| Compound | Symmetry | Case | Method | Result | observed |
|---|---|---|---|---|---|
| ordered In0.5Ga0.5N | R-3m | at 4 gigapascals | PBEsol | (V − V0)/V0 -1.899 % | - |
| wurtzite GaAs | P63mc | +1.5% uniaxial strain along [0001], other dimensions held | PW91 | strain energy per atom 2.028 meV/atom; uniaxial stress (tension positive) 1.921 GPa | - |
| CoNi4Al5 | P4/mmm | - | PET-MAD-S 1.6 (machine-learned potential) | cell volume per atom 11.6 A^3/atom | - |
| half-Heusler NbCoSn | - | +0.75% isotropic strain within the (001) plane | PBEsol | calculated density 8.699 g cm⁻³; average distance from each atom to its closest neighbor 2.560 Å; shortest Co nearest-neighbour distance 2.560 Å; longest Co–X distance (X = first-shell neighbor) 2.560 Å; (001) out-of-plane strain -0.458 % | unstrained NbCoSn (MgAgAs type, F-43m): density 8.54 g/cm³ (X-ray density) |
| HfCo5NiGe6 | Cmm2 | at 10 GPa | PBEsol | electronic density of states near the Fermi level (within about 0.4 eV) 0.670 states/eV per atom; spin polarization near EF 1.68 %; maximum spin magnetic moment on a single atom 0.120 μ_B | - |
| La4InSnSi4 | P4/m | lattice parameters set to La4InSnGe4 values | PBE | electronic density of states near the Fermi level (within about 0.2 eV) 0.452 states/eV per atom; Voigt–Reuss–Hill shear modulus 29.60 GPa; modulus of elasticity (Hill average) 74.48 GPa; elastic stiffness c11 71.01 GPa; elastic stiffness c12 31.96 GPa; elastic stiffness c13 40.47 GPa | - |
| HgZnSSe | P3m1 | - | MACE-MPA-0 (machine-learned potential) | formation energy -0.45 eV per atom | - |
| HfNbC2 | P4/mmm | - | PBEsol | electronic density of states near the Fermi level (within about 0.2 eV) 0.304 states/eV per atom; Fermi-surface average of vF 6.931 10⁵ m/s | - |